r2SCAN+rVV10 run on Ag₂HgSiTeSe₃ (Cm) finished: ΔE(VB1–VB2) = 0.25 eV
r2SCAN run on HgBeSe₂ (I-42d) finished: ΔE(VB1–VB2) = 0.06 eV
r2SCAN+rVV10 run on Dy₂GeAt₂ (R-3m) finished: ΔE(VB1–VB2) = 0.00 eV
r2SCAN run on Rb₂Li₂GeO₄ (P-1) finished: ΔE(VB1–VB2) = 0.01 eV
r2SCAN run on CsAgSiF₆ (P312) finished: ΔE(VB1–VB2) = 0.00 eV
r2SCAN run on K₂Bi(IO₃)₅ (Aem2) finished: ΔE(VB1–VB2) = 0.03 eV
r2SCAN+rVV10 run on C5H8N10 (P21) finished: ΔE(VB1–VB2) = 0.00 eV
r2SCAN+U run on NiP₂O₇ (P2₁) finished: ΔE(VB1–VB2) = 0.00 eV